Simulation summary

Compound	Symmetry	Theory	Remark	ΔE_mix vs. I4/mmm Sc2BiO2 and I4/mmm In2BiO2 [meV atom⁻¹]
Sc3InBi2O4	Amm2	SevenNet-0 (machine-learned potential)	doubtful: the cell and its end members may not have kept one structure	-41.83